DFT (PBE) run on AuScO₂ (space group P6₃/mmc) finished: net magnetic moment μ = 0.00 μB/atom
DFT (r2SCAN) run on TmNiIn (space group P6̄2m) (remark: 4f moments left out) finished: net magnetic moment μ = 0.00 μB/atom
r2SCAN+rVV10 run on TlInSeS (space group P6₃mc) finished: net magnetic moment μ = 0.00 μB/atom
DFT (PBE) run on CeRhBi (space group Pnma) finished: net magnetic moment μ = 0.00 μB/atom